According to HSE06 hybrid DFT, Ba2P (barium phosphide) [I4/mmm, No. 139] has a K0 of 27 GPa.
At the PET-OMAD-S (machine-learned potential) level, MgGeAsP [I212121, No. 24] shows a K0 of 60 GPa.
According to PET-OMat-S (machine-learned potential), YRu2RhB2 [Cmmm] has a K0 of 211 GPa.
According to DFT (PBEsol), CaHfN2 (calcium hafnium nitride) [R-3m, No. 166] has a K0 of 183 GPa.
According to DFT (PBEsol), Al3PAs2 [P63mc, No. 186] has a K0 of 77 GPa.
According to DFT (PBEsol), Mg3Hf4Zr2N3 (magnesium hafnium zirconium nitride) [P-1, No. 2] has a K0 of 108 GPa.
At the GFN1-xTB (tight binding) level, Cu2HgBr2I2 [P1] shows a K0 of 20 GPa.
At the PET-OMAD-S (machine-learned potential) level, MgY2Ag intermetallic [Fm-3m, No. 225] shows a K0 of 53 GPa.
According to PET-OMat-S (machine-learned potential), CaPtSn2Si [I4mm] has a K0 of 71 GPa.
At the HSE06 hybrid DFT level, ordered Sr1.5Ca0.5Ga [P4/mmm, No. 123] shows a K0 of 21 GPa.
At the rev-vdW-DF2 level, TlZnInI2Br4 [C2, No. 5] shows a K0 of 19 GPa.
At the SevenNet-0 (machine-learned potential) level, Co2GaBiO6 (cobalt gallium bismuth oxide) [R3, No. 146] (remark: not the ground state) shows a K0 of 135 GPa.
At the GAM level, Hg3ZnSe4 [I-42m] shows a K0 of 36 GPa.
At the PET-OMat-S (machine-learned potential) level, NbPt3 intermetallic [P63/mmc, No. 194] shows a K0 of 237 GPa.
At the DFT (PBEsol) level, TiPt2Cu intermetallic [I4/mmm, No. 139] shows a K0 of 234 GPa.
According to rVV10, SbAs3O4F4 [P1] has a K0 of 18 GPa.
According to PET-OMat-S+D3(BJ) (machine-learned potential), ordered HgS0.5Se0.5 [Pmc21, No. 26] has a K0 of 51 GPa.
According to DFT-LDA, InSiS3 [P-31m, No. 162] has a K0 of 36 GPa.
At the PET-OMAD-S (machine-learned potential) level, AgBiSBr2 [Cmcm, No. 63] shows a K0 of 44 GPa.
According to r2SCAN meta-GGA, Ba2PdPtTe2 (barium palladium platinum telluride) [Pc, No. 7] has a K0 of 60 GPa.
According to DFT (PBEsol), ScAgZn2 intermetallic [F-43m, No. 216] has a K0 of 98 GPa.
According to vdW-DF3-opt2, SrCd2F6 (strontium cadmium fluoride) [P-31m, No. 162] has a K0 of 57 GPa.
At the PET-OMat-S (machine-learned potential) level, Ga5AlSb6 [C222] shows a K0 of 47 GPa.
According to PET-OMAD-S (machine-learned potential), CaYS2 (calcium yttrium sulfide) [P63/mmc, No. 194] has a K0 of 75 GPa.
At the HSE06 hybrid DFT level, LaRhGe (lanthanum rhodium germanide) [P4/nmm, No. 129] shows a K0 of 60 GPa.
According to HSE06 hybrid DFT, SrMgLaIn [P4mm] has a K0 of 32 GPa.
According to DFT (PBEsol), Ge3SiO8 [P2/m] has a K0 of 245 GPa.
According to HSE06 hybrid DFT, NbAuAl2 intermetallic [P4/mmm, No. 123] has a K0 of 155 GPa.
At the PET-MAD-S 1.6 (machine-learned potential) level, ZnY2Sc intermetallic [P4/mmm, No. 123] shows a K0 of 49 GPa.
At the PET-OMat-S (machine-learned potential) level, ScZrRh6 intermetallic [P4/mmm, No. 123] shows a K0 of 202 GPa.
At the DFT (PBEsol) level, Li2Ge4Sb5As [Cm, No. 8] shows a K0 of 37 GPa.
At the PET-OMat-S+D3(BJ) (machine-learned potential) level, In3GaAsPSb2 [Cm, No. 8] shows a K0 of 50 GPa.